Relaxed structures from a DFT study of N on Si's site at the perfect screw dislocation in Si (Fd-3m)

They can include metastable forms and reference structures, such as a clean host or a free molecule. Learned potentials proposed many of the starting structures, and made any amorphous part.

The defect in the dipole's cell (NSi575, charge +1), relaxed in r2SCAN:
576
Lattice="20.3435 -18.8596 1.9249 19.8426 18.8596 -1.9245 0 0 15.3992" pbc="T T T"
Si 28.894 9.811 -0.956
Si 13.278 8.986 -0.697
Si 26.665 9.058 -0.738
Si 13.275 6.625 -0.631
Si 15.503 9.775 -0.55
Si 24.413 13.008 -0.573
Si 17.765 5.877 -0.462
Si 24.447 5.917 -0.539
Si 19.984 6.683 -0.453
Si 19.976 9.039 -0.492
Si 22.197 9.843 -0.536
Si 15.503 12.131 -0.512
Si 22.19 12.202 -0.48
Si 17.721 12.933 -0.438
Si 17.794 3.523 -0.324
Si 17.698 15.287 -0.301
Si 19.908 16.104 -0.282
Si 13.571 -0.451 0.049
Si 32.11 0.141 -0.009
Si 15.737 0.366 -0.031
Si 39.035 0.386 0.018
Si 19.83 18.455 -0.035
Si 5.587 0.443 0.086
Si 29.087 0.355 0.34
Si 24.646 -3.506 0.398
Si 13.505 -2.81 0.36
Si 5.482 2.788 0.362
Si 34.46 3.402 0.411
Si 32.212 2.546 0.536
Si 11.32 -3.701 0.646
Si 26.863 -2.703 0.564
Si 7.714 3.512 0.61
Si 11.308 -6.021 0.72
Si 7.708 5.889 0.703
Si 29.156 -6.646 0.836
Si 30.018 6.664 0.845
Si 30.023 9.025 0.921
Si 9.057 -6.688 1.045
Si 9.924 6.658 1.048
Si 9.925 9.024 0.967
Si 27.782 5.944 1.139
Si 31.357 -5.858 1.176
Si 27.778 3.606 1.199
Si 12.157 9.777 1.186
Si 25.55 9.844 1.231
Si 31.363 -3.473 1.288
Si 12.203 2.681 1.35
Si 14.408 5.85 1.34
Si 25.547 12.21 1.3
Si 6.761 -2.664 1.383
Si 16.633 6.645 1.438
Si 23.328 6.703 1.396
Si 16.627 9.002 1.39
Si 23.322 9.061 1.37
Si 18.848 9.805 1.433
Si 14.384 12.906 1.406
Si 4.542 -3.488 1.506
Si 25.58 2.779 1.513
Si 14.425 3.491 1.489
Si 21.107 5.903 1.478
Si 18.839 12.16 1.48
Si 21.056 12.967 1.469
Si 33.6 -2.804 1.575
Si 10.284 -0.547 1.607
Si 18.919 2.736 1.634
Si 21.131 3.547 1.606
Si 21.025 15.321 1.613
Si 25.592 0.424 1.799
Si 33.453 -0.466 1.86
Si 23.401 -0.383 1.889
Si 2.182 0.415 1.914
Si 12.405 0.356 1.884
Si 18.996 0.386 1.894
Si 35.68 0.357 1.932
Si 16.786 -0.428 1.951
Si 6.668 -0.339 2.033
Si 19.147 -16.123 2.189
Si 21.36 -15.307 2.208
Si 21.282 -3.54 2.207
Si 16.834 -2.781 2.184
Si 21.343 -12.952 2.336
Si 19.088 -6.706 2.338
Si 21.309 -5.896 2.347
Si 14.622 -3.587 2.29
Si 23.494 -2.723 2.254
Si 35.644 2.697 2.277
Si 4.354 3.573 2.289
Si 16.857 -12.248 2.38
Si 23.563 -12.148 2.41
Si 16.865 -9.88 2.426
Si 23.566 -9.79 2.441
Si 19.09 -9.067 2.383
Si 14.633 -5.943 2.421
Si 14.626 -13.071 2.471
Si 25.794 -6.628 2.516
Si 10.154 -2.772 2.514
Si 12.415 -9.093 2.625
Si 25.786 -8.983 2.579
Si 12.418 -6.743 2.632
Si 28.054 -3.502 2.594
Si 31.131 3.472 2.568
Si 28.032 -5.866 2.706
Si 8.81 2.869 2.658
Si 31.149 5.84 2.699
Si 28.841 0.538 2.846
Si 8.704 0.563 2.936
Si 28.895 9.826 2.898
Si 7.936 -5.867 3.037
Si 11.057 5.852 3.042
Si 32.506 -6.727 3.102
Si 28.896 2.845 3.084
Si 26.671 6.695 3.122
Si 26.669 9.058 3.127
Si 7.945 -3.497 3.158
Si 30.259 -2.771 3.245
Si 11.059 3.485 3.183
Si 13.283 6.634 3.225
Si 13.28 8.994 3.156
Si 24.445 5.926 3.315
Si 15.507 9.774 3.303
Si 22.194 9.836 3.311
Si 15.503 12.128 3.339
Si 24.409 12.997 3.265
Si 24.46 3.572 3.434
Si 17.758 5.87 3.386
Si 19.979 6.676 3.393
Si 19.971 9.033 3.356
Si 22.187 12.194 3.367
Si 17.719 12.936 3.416
Si 34.727 -3.604 3.477
Si 3.391 -2.719 3.489
Si 15.563 2.707 3.475
Si 22.249 2.766 3.55
Si 17.783 3.514 3.522
Si 36.93 -2.788 3.571
Si 17.697 15.292 3.556
Si 19.905 16.106 3.577
Si 26.793 -0.351 3.714
Si 3.228 -0.379 3.83
Si 20.118 -0.403 3.84
Si 36.859 -0.438 3.805
Si 15.611 0.362 3.828
Si 22.314 0.416 3.794
Si 39.066 0.382 3.849
Si 19.814 18.455 3.846
Si 13.385 -0.455 3.931
Si 32.506 0.349 3.905
Si 5.396 0.435 3.906
Si 22.486 -16.095 4.107
Si 18.019 -15.348 4.146
Si 17.952 -3.569 4.124
Si 20.163 -2.753 4.099
Si 24.639 -3.492 4.239
Si 13.493 -2.801 4.209
Si 30.396 -0.563 4.179
Si 5.466 2.794 4.215
Si 18.001 -12.992 4.281
Si 24.683 -12.933 4.338
Si 20.222 -12.183 4.27
Si 20.218 -9.825 4.31
Si 15.757 -6.728 4.332
Si 22.438 -6.661 4.298
Si 17.975 -5.925 4.256
Si 34.515 3.487 4.262
Si 13.533 -12.25 4.439
Si 15.756 -9.087 4.366
Si 22.441 -9.02 4.351
Si 24.66 -5.853 4.394
Si 26.858 -2.673 4.361
Si 32.296 2.678 4.395
Si 26.907 -12.153 4.508
Si 13.539 -9.894 4.502
Si 26.909 -9.798 4.519
Si 11.26 -3.525 4.46
Si 7.653 3.683 4.498
Si 11.268 -5.9 4.556
Si 7.666 6.002 4.571
Si 29.149 -6.696 4.692
Si 30.019 6.652 4.686
Si 29.139 -9.051 4.766
Si 9.928 9.018 4.822
Si 30.023 9.016 4.764
Si 9.053 -6.669 4.903
Si 9.92 6.662 4.897
Si 31.399 -6.031 5.022
Si 27.798 5.899 5.018
Si 31.417 -3.714 5.097
Si 27.79 3.535 5.094
Si 12.164 9.752 5.063
Si 25.537 9.863 5.076
Si 6.77 -2.696 5.204
Si 12.213 2.654 5.23
Si 14.405 5.846 5.2
Si 23.32 6.706 5.246
Si 16.628 8.997 5.243
Si 23.317 9.063 5.22
Si 25.534 12.219 5.151
Si 4.548 -3.505 5.344
Si 14.432 3.479 5.349
Si 21.101 5.906 5.326
Si 16.633 6.639 5.292
Si 18.85 9.803 5.285
Si 18.843 12.161 5.331
Si 14.386 12.901 5.261
Si 21.063 12.97 5.319
Si 33.597 -2.819 5.397
Si 25.571 2.788 5.367
Si 8.683 0.533 5.46
Si 18.912 2.738 5.48
Si 21.123 3.551 5.454
Si 21.037 15.327 5.463
Si 25.659 0.441 5.619
Si 33.664 -0.464 5.733
Si 6.562 -0.372 5.741
Si 23.444 -0.376 5.74
Si 18.986 0.386 5.719
Si 16.791 -0.43 5.754
Si 2.182 0.412 5.818
Si 35.823 0.36 5.794
Si 12.304 0.327 5.878
Si 19.155 -16.128 6.033
Si 16.83 -2.781 6.026
Si 21.368 -15.317 6.053
Si 14.619 -3.592 6.135
Si 21.285 -3.532 6.057
Si 23.499 -2.716 6.103
Si 35.671 2.701 6.117
Si 4.351 3.571 6.146
Si 21.348 -12.961 6.184
Si 16.881 -12.212 6.23
Si 19.099 -9.051 6.235
Si 19.093 -6.695 6.192
Si 21.312 -5.888 6.199
Si 14.66 -13.015 6.329
Si 23.568 -12.158 6.26
Si 16.878 -9.855 6.278
Si 23.561 -9.802 6.29
Si 14.636 -5.947 6.261
Si 12.41 -9.089 6.445
Si 25.788 -9.022 6.421
Si 12.412 -6.731 6.433
Si 25.782 -6.661 6.356
Si 28.005 -3.522 6.396
Si 8.817 2.758 6.367
Si 31.125 3.486 6.428
Si 28.007 -5.884 6.542
Si 10.165 -2.881 6.507
Si 31.139 5.855 6.554
Si 30.354 -0.595 6.657
Si 28.893 9.817 6.743
Si 10.267 -0.575 6.783
Si 7.92 -5.863 6.894
Si 30.247 -2.904 6.926
Si 11.04 5.851 6.891
Si 26.651 6.733 6.947
Si 32.52 -6.765 6.988
Si 7.916 -3.497 7.036
Si 28.901 2.797 7.026
Si 11.028 3.482 7.009
Si 13.275 8.988 7.032
Si 26.658 9.079 6.962
Si 13.274 6.626 7.086
Si 24.416 13.001 7.127
Si 17.767 5.876 7.241
Si 24.44 5.93 7.162
Si 19.987 6.68 7.249
Si 19.977 9.037 7.21
Si 15.505 9.769 7.155
Si 22.2 9.841 7.165
Si 15.504 12.124 7.191
Si 22.191 12.2 7.221
Si 34.714 -3.604 7.313
Si 3.412 -2.722 7.334
Si 15.584 2.71 7.334
Si 24.45 3.575 7.287
Si 17.72 12.933 7.268
Si 36.92 -2.788 7.428
Si 22.24 2.77 7.397
Si 17.797 3.522 7.379
Si 17.696 15.289 7.405
Si 19.906 16.105 7.423
Si 32.371 0.319 7.587
Si 22.294 0.418 7.627
Si 3.353 -0.378 7.695
Si 13.577 -0.449 7.749
Si 20.088 -0.401 7.683
Si 26.608 -0.392 7.655
Si 36.854 -0.442 7.709
Si 15.745 0.368 7.67
Si 39.046 0.385 7.733
Si 19.818 18.455 7.688
Si 5.582 0.442 7.791
Si 28.705 0.565 7.824
Si 20.161 -2.751 7.949
Si 22.48 -16.094 7.969
Si 18.037 -15.338 7.992
Si 17.948 -3.561 7.973
Si 18.012 -12.984 8.128
Si 20.23 -12.18 8.117
Si 22.434 -6.666 8.147
Si 17.971 -5.918 8.108
Si 24.629 -3.511 8.084
Si 13.508 -2.809 8.06
Si 5.479 2.788 8.066
Si 34.52 3.475 8.093
Si 24.683 -12.933 8.198
Si 20.222 -9.824 8.158
Si 15.755 -9.079 8.218
Si 22.443 -9.021 8.199
Si 15.75 -6.721 8.185
Si 24.656 -5.868 8.238
Si 26.846 -2.703 8.209
Si 32.303 2.648 8.212
Si 13.527 -12.225 8.29
Si 11.322 -3.699 8.345
Si 7.713 3.513 8.314
Si 26.899 -12.134 8.407
Si 13.527 -9.861 8.351
Si 26.903 -9.785 8.397
Si 11.31 -6.019 8.419
Si 7.707 5.89 8.409
Si 29.138 -6.69 8.533
Si 30.018 6.676 8.542
Si 29.139 -9.048 8.618
Si 30.026 9.034 8.62
Si 9.058 -6.684 8.744
Si 9.923 9.028 8.679
Si 9.923 6.661 8.755
Si 31.371 -5.977 8.863
Si 31.391 -3.638 8.897
Si 27.754 3.702 8.917
Si 27.765 6.017 8.857
Si 12.147 9.8 8.92
Si 25.552 9.843 8.942
Si 14.41 5.85 9.05
Si 25.549 12.209 9.005
Si 6.762 -2.665 9.083
Si 12.205 2.681 9.052
Si 16.635 6.645 9.141
Si 23.33 6.705 9.104
Si 16.628 9.002 9.095
Si 23.323 9.062 9.074
Si 18.85 9.804 9.135
Si 14.379 12.907 9.105
Si 4.545 -3.492 9.206
Si 33.58 -2.828 9.244
Si 25.575 2.802 9.214
Si 14.426 3.49 9.194
Si 21.11 5.902 9.182
Si 18.84 12.16 9.183
Si 21.058 12.966 9.17
Si 10.287 -0.547 9.306
Si 18.922 2.736 9.339
Si 21.135 3.546 9.315
Si 21.026 15.32 9.315
Si 33.433 -0.484 9.532
Si 25.507 0.443 9.513
Si 23.342 -0.379 9.615
Si 2.174 0.416 9.627
Si 12.408 0.356 9.584
Si 19.002 0.387 9.607
Si 35.672 0.359 9.642
Si 16.792 -0.427 9.656
Si 6.67 -0.339 9.733
Si 19.15 -16.122 9.89
Si 21.363 -15.307 9.91
Si 21.288 -3.536 9.909
Si 16.838 -2.78 9.887
Si 21.344 -12.951 10.037
Si 19.094 -6.697 10.04
Si 14.624 -3.585 9.991
Si 23.502 -2.718 9.954
Si 35.641 2.706 9.974
Si 4.354 3.579 9.992
Si 16.882 -12.218 10.076
Si 23.564 -12.147 10.112
Si 16.878 -9.859 10.126
Si 23.564 -9.789 10.142
Si 19.101 -9.054 10.084
Si 14.636 -5.94 10.121
Si 21.315 -5.89 10.051
Si 14.658 -13.021 10.166
Si 25.787 -6.628 10.21
Si 28.014 -3.505 10.244
Si 10.156 -2.772 10.214
Si 31.163 3.495 10.242
Si 12.417 -9.086 10.324
Si 25.785 -8.983 10.278
Si 12.421 -6.738 10.332
Si 28.74 0.614 10.278
Si 28.024 -5.868 10.392
Si 8.811 2.87 10.358
Si 31.158 5.857 10.392
Si 8.707 0.563 10.634
Si 28.897 9.826 10.602
Si 7.937 -5.868 10.738
Si 28.925 2.881 10.745
Si 11.058 5.854 10.745
Si 30.262 -2.872 10.798
Si 26.671 9.062 10.847
Si 32.485 -6.69 10.857
Si 7.947 -3.498 10.858
Si 11.06 3.486 10.884
Si 13.281 6.642 10.933
Si 26.674 6.699 10.858
Si 13.275 9.007 10.872
Si 30.516 -0.601 10.983
Si 24.449 5.926 11.025
Si 15.504 9.782 11.004
Si 22.195 9.836 11.014
Si 15.498 12.138 11.042
Si 24.411 12.996 10.968
Si 17.76 5.869 11.088
Si 19.98 6.676 11.096
Si 19.974 9.032 11.058
Si 22.189 12.193 11.068
Si 17.717 12.94 11.115
Si 34.714 -3.604 11.159
Si 3.393 -2.721 11.189
Si 15.567 2.701 11.175
Si 17.784 3.513 11.225
Si 24.472 3.57 11.15
Si 36.915 -2.783 11.27
Si 22.259 2.766 11.26
Si 17.689 15.296 11.254
Si 19.9 16.108 11.274
Si 26.801 -0.347 11.377
Si 3.234 -0.379 11.532
Si 36.797 -0.436 11.543
Si 15.612 0.359 11.53
Si 22.321 0.418 11.54
Si 19.813 18.458 11.544
Si 13.385 -0.457 11.632
Si 20.124 -0.399 11.563
Si 5.401 0.438 11.606
Si 32.462 0.386 11.638
Si 39.026 0.383 11.569
Si 22.485 -16.092 11.812
Si 18.022 -15.347 11.847
Si 17.959 -3.566 11.826
Si 20.172 -2.751 11.804
Si 24.667 -3.473 11.938
Si 13.493 -2.802 11.91
Si 5.469 2.798 11.915
Si 18.004 -12.988 11.982
Si 24.687 -12.924 12.04
Si 20.226 -12.178 11.972
Si 20.225 -9.818 12.012
Si 15.76 -6.723 12.034
Si 22.452 -6.649 12.001
Si 17.979 -5.921 11.958
Si 34.514 3.49 11.962
Si 13.543 -12.236 12.136
Si 15.761 -9.08 12.067
Si 22.45 -9.009 12.053
Si 24.679 -5.833 12.096
Si 26.9 -2.644 12.061
Si 32.281 2.716 12.099
Si 26.91 -12.136 12.211
Si 13.543 -9.883 12.203
Si 26.915 -9.776 12.223
Si 11.261 -3.525 12.161
Si 7.655 3.69 12.197
Si 11.269 -5.901 12.257
Si 7.669 6.011 12.27
Si 29.148 -6.646 12.398
Si 30.026 6.644 12.389
Si 29.143 -9.015 12.471
Si 9.929 9.039 12.521
Si 30.023 9.01 12.465
Si 9.053 -6.669 12.604
Si 9.922 6.677 12.594
Si 27.824 5.844 12.73
Si 31.354 -5.869 12.758
Si 27.849 3.45 12.828
Si 12.15 9.81 12.759
Si 25.537 9.865 12.787
Si 31.345 -3.48 12.879
Si 6.771 -2.696 12.903
Si 12.213 2.651 12.928
Si 14.408 5.838 12.894
Si 16.628 9 12.941
Si 23.318 9.063 12.923
Si 25.535 12.221 12.857
Si 4.55 -3.506 13.044
Si 14.433 3.474 13.046
Si 21.102 5.905 13.029
Si 16.632 6.641 12.989
Si 23.321 6.705 12.952
Si 18.85 9.805 12.982
Si 18.844 12.162 13.028
Si 14.379 12.92 12.961
Si 21.064 12.971 13.016
Si 33.595 -2.826 13.084
Si 25.606 2.771 13.073
Si 8.687 0.534 13.156
Si 18.914 2.737 13.182
Si 21.126 3.551 13.158
Si 21.037 15.328 13.158
Si 6.567 -0.371 13.438
Si 18.981 0.385 13.43
Si 25.775 0.432 13.365
Si 33.498 -0.511 13.504
Si 16.788 -0.433 13.458
Si 23.522 -0.371 13.463
Si 35.694 0.35 13.534
Si 2.182 0.416 13.513
Si 12.301 0.326 13.577
Si 19.147 -16.124 13.74
Si 16.83 -2.783 13.726
Si 21.366 -15.311 13.757
Si 14.618 -3.593 13.836
Si 21.304 -3.527 13.759
Si 23.525 -2.712 13.81
Si 35.638 2.692 13.832
Si 4.353 3.578 13.844
Si 21.353 -12.951 13.886
Si 16.881 -12.212 13.931
Si 19.101 -9.049 13.936
Si 19.099 -6.691 13.892
Si 21.321 -5.883 13.901
Si 14.659 -13.012 14.027
Si 23.577 -12.138 13.962
Si 16.879 -9.854 13.979
Si 23.583 -9.774 13.992
Si 14.634 -5.949 13.963
Si 12.41 -9.092 14.148
Si 25.816 -8.969 14.123
Si 12.411 -6.733 14.135
Si 25.832 -6.588 14.063
Si 28.107 -3.342 14.14
Si 8.819 2.758 14.063
Si 31.135 3.488 14.145
Si 10.164 -2.881 14.207
Si 28.074 -5.762 14.252
Si 31.144 5.855 14.26
Si 10.266 -0.575 14.483
Si 7.92 -5.863 14.596
Si 11.041 5.852 14.584
Si 26.666 6.702 14.645
Si 32.49 -6.682 14.697
Si 7.916 -3.497 14.737
Si 11.028 3.483 14.704
Si 30.308 -2.424 14.783
Si 28.992 2.623 14.754
Si 34.702 -3.588 15.029
Si 3.411 -2.72 15.03
Si 15.582 2.707 15.031
Si 24.464 3.562 14.985
Si 36.912 -2.783 15.125
Si 22.249 2.764 15.095
N 30.475 -0.638 15.16
Si 22.318 0.412 15.326
Si 3.36 -0.376 15.386
Si 20.103 -0.402 15.38
Si 26.852 -0.391 15.395
Si 36.838 -0.436 15.401
Si 20.164 -2.752 15.646
Si 22.483 -16.09 15.668
Si 18.015 -15.35 15.698
Si 17.95 -3.562 15.672
Si 18.001 -12.995 15.831
Si 20.223 -12.184 15.818
Si 22.444 -6.663 15.847
Si 17.97 -5.919 15.807
Si 24.69 -12.924 15.897
Si 20.222 -9.827 15.858
Si 15.754 -9.082 15.919
Si 22.445 -9.019 15.9
Si 15.75 -6.724 15.885
Si 24.667 -5.859 15.944
Si 13.529 -12.232 15.994
Si 26.905 -12.119 16.104
Si 13.527 -9.867 16.053
Si 26.913 -9.765 16.095
Si 29.147 -9.016 16.314
